Task: estimate the r2SCAN+rVV10 result for Tl3PaS4 (I-43m).
Answer: volume per atom 28.2 Å³ per atom